DFT results

1. PtCo5MoTa (P4/mmm): DFT-r2SCAN magnetization M 0.25 μ_B/atom
2. CuPt5Co4 (P4/mmm), +1% biaxial strain in the (001) plane: DFT-r2SCAN magnetization M 1.02 μ_B/atom
3. AuGdOSe (P4/nmm): PBEsol+SOC magnetization M 1.74 μ_B/atom
4. BaMo2O4 (Imma): DFT-HSE06 magnetization M 0.00 μ_B/atom
5. CdMnMg2SeTe3 (Pm): DFT-PBEsol (remark: not the ground state) magnetization M 0.62 μ_B/atom
6. Co2AlNb (Amm2): DFT-PBEsol magnetization M 0.06 μ_B/atom [measured: Co2AlNb (L2_1, Fm-3m): saturation moment per atom = 0.338 μB]
7. RhMgCa2O6 (R-3): DFT-HSE06 (remark: not the ground state) magnetization M 0.10 μ_B/atom
8. double perovskite Ba2MnMoO6 (Fm-3m): DFT-r2SCAN magnetization M 0.50 μ_B/atom
9. SnCo2Ni5 (I4/mmm), at 5 GPa: DFT-HSE06 magnetization M 0.88 μ_B/atom
10. VNa2S2F (C2/m): DFT-HSE06 magnetization M 0.00 μ_B/atom
11. GaMn2VO6 (R3), +0.8% biaxial strain in the (0001) plane: DFT-HSE06 magnetization M 1.00 μ_B/atom
12. MnGe2 (C2/m): DFT-HSE06 magnetization M 0.33 μ_B/atom